Calculated properties

[ωB97X-D3(BJ)] product-complex minimum on the gas-phase potential energy surface for the protolysis Pt(NH₂)F₅ + NH₃ → Pt(NH₂)₂F₄ + HF, triplet state: H–F distance (bond formed in the reaction) = 0.98 angstrom, Mayer bond order for the hydrogen–fluorine bond established in the course of the reaction = 0.81
[RPBE//rev-vdW-DF2] SiBrCl₂/ZrSi₂(021) (c < a < b setting, Si-terminated) (remark: the same calculation in rev-vdW-DF2 missed its lab check): formation energy ΔEf with respect to gaseous HCl, SiH₄, HBr and H₂ = -2.36 eV
[optB88-vdW on rev-vdW-DF2 geometries] unmodified ZrO₂(-111) in the monoclinic phase, ordered monolayer of the thiol C11H24OS (R-SH → RS* + H*, R = 11-hydroxyundecyl, H* on a surface anion), 2.25 molecules/nm², 1 per cell (remark: this kind of calculation missed its lab check; such changes were mostly too negative): coating-induced work function change Δφ from the vacuum level shift under flat-band conditions = -1.25 eV
[r2SCAN] InAlP₂ (space group P-4m2), Ti_In (remark: the spin is unsure): number of unpaired electrons (q = +1) = 0.0, number of unpaired electrons (q = 0) = 1, number of unpaired electrons (q = -1) = 2, local magnetic moment on the Ti atom in charge state 0, within its PAW sphere = 0.88 μB, local magnetic moment on the Ti atom in charge state -1, within its PAW sphere = 1.42 μB
[r2SCAN] ZrB₂ (zirconium diboride) (space group P6/mmm), cleavage on the (11-20) plane, AlB₂-type, cleaved between atomic planes spaced 1.58 Å apart, both surfaces Zr/B-terminated: broken-bond density = 51.3 per nm², elastic stiffness C′_33 (x′_3 along the plane normal) = 575 GPa
[ωB97M-V/SMD//B3LYP-D4 with 12 explicit outer waters plus a DLPNO-CCSD(T) correction found without them] displacement of H₂O from [Ir(H₂O)₆]³⁺ by C₃H₄N₂ to form [Ir(C₃H₄N₂)(H₂O)₅]³⁺ in aqueous solution, ligand, in any protonation state: pyrazole (remark: the same calculation in ωB97M-V/SMD missed its lab check; the method's mean absolute error on like measurements is 2.3 log units): log stability constant (log₁₀ K) at 25 °C = 11.1
[TASK] an O vacancy with added N near the interface of amorphous Hf0.5Zr0.5O2 on amorphous SiO2, 1.2 Å into the amorphous Hf0.5Zr0.5O2 from interface 1 (remark: one site in one model; a metastable level in HSE06; the defect moves or rebonds away from this site; includes a wider rearrangement of the stack; an unsure charge correction; the same calculation in HSE06 missed its lab check): (+4/+3) charge transition level above the VBM of amorphous Hf₀.₅Zr₀.₅O₂ = 1.69 eV
[r2SCAN] W-for-Si substitution at the Σ9 (221)[1-10] STGB of fluorite-structured CoSi₂, solute concentration per unit boundary area: 0.79 nm⁻² (remark: not checked against measurements): segregation energy from the same sort of site in bulk CoSi₂ (negative if bound) at the most stable site = -0.86 eV
[r²SCAN-D4/SMD//B3LYP-D4] Si nitride Si-N bond cleavage by HF₂⁻ (Si(NH₂)₂(OH)-NHSiH₃ cluster, aqueous phase), 2 additional explicit waters, etchant concentration 1 mol/L, associative mechanism, alternative to the lowest-energy path located (remark: this method missed its lab check; ωB97M-V's Si-N barriers are far below those from measured etch rates): free energy of activation ΔG_act (25 °C, max. rise from reactants or any prior minimum) = 77.5 kJ mol⁻¹
[HSE06] gold adatom defect on an unsupported 2H-WS₂ monolayer with 2% in-plane biaxial tensile strain (remark: not checked against measurements): ΔHf(q = 0) vs fcc Au = 2.53 eV
[rev-vdW-DF2] Ru(PhEt) adsorbed on Ru(10-15) precovered with 13.3 O per nm², 1.35 nm² cell, PhEt: ethylbenzene (remark: this method missed its lab check on clean surfaces; the search may have missed a lower arrangement of the layer): reaction energy of formation from solid ruthenium, gaseous CH₄ and gaseous H₂ = 6.58 eV
[r²SCAN-D4//ωB97X-D3(BJ)] Sn(CH₃)(OH)₃ + H₂O → Sn(OH)₄ + CH₄ (gas-phase protonolysis): H(products) − H(reactants) at 298 K = -33.0 kJ mol⁻¹
[r²SCAN+rVV10] non-polar orthorhombic (Pbcn) HfO2 with Al on 6.25% of the cation sites and Mo on 3.12% of the cation sites, stress-free, one quasi-random Hf29Al2MoO64 cell: effective coordination number (ECN) of Al = 5.9, average length of bonds to Al = 1.955 angstrom, effective coordination number (ECN) of Hf = 5.8, average length of bonds to Hf = 2.077 angstrom, effective coordination number (ECN) of Mo = 5.5, average length of bonds to Mo = 1.899 angstrom
[RPBE on rescaled rev-vdW-DF2 geometries] substitutional Pd on the Ti site 1.0 Å below the Si-terminated C49-TiSi₂(021) surface, lattice parameters a < c < b (remark: the same calculation in rev-vdW-DF2 missed its lab check on pure metals; the real surface would probably be partly covered by its own adatoms): substitution energy of Pd for Ti relative to bulk Pd and bulk Ti = 1.02 eV, seg. energy (ref. like site at depth 4.5 Å, negative favors this site) = -1.30 eV
[HISS] Ge on Hf's site near the interface of amorphous HfO2 on amorphous SiO2, 0.1 Å into the amorphous HfO2 from interface 2, at a site bonded to 7 O (remark: one site in one model; a metastable level in HSE06; includes a wider rearrangement of the stack; involves a charge at which the stack's own anions bond to each other; not converged with the cell's size; the same calculation in HSE06 missed its lab check): (+2/+1) charge transition level above the VBM of amorphous HfO₂ = 2.43 eV
[HSE06//r²SCAN+rVV10] Cl adsorbed on clean Si(111)-2×2 (adatom and rest-atom structure), 1.3 atoms/nm², 1.53 nm² supercell (remark: r2SCAN+rVV10 missed its lab check on level shifts): E_HOMO of the slab's top half (vs. vacuum level) = -4.96 eV, local LUMO energy in the slab's upper half (vacuum level as zero) = -4.45 eV
[harmonic transition-state theory on rev-vdW-DF2] the reaction SiH3N(C(CH3)(NCH(CH3)2))(CH(CH3)2)* → SiH2N(C(CH3)(NCH(CH3)2))(CH(CH3)2)* + H* on Ni/Si-terminated NiSi(010) (axes b < a < c) (remark: this method missed its lab check on barriers): base-10 logarithm of the per-site reverse rate constant in s⁻¹ at 300 °C and unit coverages = 6.0, log10 of the reaction probability per gas-surface collision at 300 °C = 0.0
[r²SCAN+rVV10//rev-vdW-DF2] reaction cyclo[C(CHC)CCHCHCH]* → cyclo[C(CH)CCHCHCH]* + C* on Al-terminated Ni2Al3(10-11) (remark: the same calculation in rev-vdW-DF2 missed its lab check): Ea from the adsorbed reactant = 1.19 eV
[rev-vdW-DF2 on r²SCAN+rVV10 geometries] a-SiO₂ (1 OH per 6 Si, Si₃₆O₇₅H₆ supercell), reaction Si-O + HBr → Si-Br + H-O of one molecule with one Si-O bond, one scissile bond of 1.63 Å selected for a low-lying transition state, with 4 O around the target Si and 2 Si around the leaving O, whose other bond is at 136° to it (remark: barely checked against measurements; the glass is a bond-switching model; probably about 0.2 eV too low, to judge by coupled cluster on molecules): ETS (vs. free gas + empty glass) = 0.72 eV, barrier height from the molecule's lowest-energy configuration adjacent to the bond = 0.88 eV
[ωB97X-D3(BJ)] transition state for gas-phase oxidative addition of CH₃CH₂I to RhCl₃ to give Rh(C₂H₅)Cl₃I, reaction path with 2S+1 = 1: breaking C–I bond length = 2.67 angstrom, Mayer bond index of the breaking C···I bond = 0.38, Rh···C separation in the nascent bond = 2.07 angstrom, Mayer bond order (MBO) of the Rh–C bond being formed = 0.69, Rh···I separation in the nascent bond = 2.62 angstrom, Mayer bond order (MBO) of the Rh–I bond being formed = 0.83
[r2SCAN] amorphous form of Ga₂O₃, O atom (bonded to 3 Ga; 3.82 Å from the defect) at interstitial H (charge -1; as a hydroxyl; nearest metals Ga at 2.5 Å, Ga at 2.6 Å, Ga at 3.1 Å, Ga at 3.1 Å and Ga at 3.2 Å) (remark: such values missed their lab check; a learned potential made the glass; metals trap two of the electrons; includes a lasting rearrangement of the glass): nuclear quadrupole coupling constant C_Q of ¹⁷O = 6.06 MHz, electric field gradient asymmetry parameter = 0.12
[DLPNO-CCSD(T)/CBS//B3LYP-D4 plus ωB97M-V/SMD solvation] reaction HOCl + SiH₃(GeH₃) → HCl + GeH₂(OH)(SiH₃) in aqueous solution, un-ionized molecules at 1 M in pure water, without explicit solvation (remark: checked against only a few measurements): ΔG of reaction (25 °C) = -270.0 kJ mol⁻¹
[B3LYP-D4/C-PCM] the second intermediate in the aqueous cleavage of the Si-N bond of Si(NH2)2(OH)-NHSiH3 (a cluster model of silicon nitride) by HF2⁻, 2 further explicit waters, etchant at 1 mol/L, associative path; at this point: adduct: length of the Si–N bond to the leaving group = 1.853 angstrom
[r2SCAN] Zn substituting for Sc at the Σ5 (310)[001] symmetric tilt grain boundary in L12 Al3Sc, most stable site, one solute atom per 1.06 nm²: closest Zn-Al separation at the solute atom = 2.81 angstrom, closest Zn-Sc separation at the solute atom = 2.89 angstrom, atoms-in-molecules (AIM) charge of the Zn solute atom = -0.36 e, Voronoi atomic volume of segregated Zn = 20.1 Å3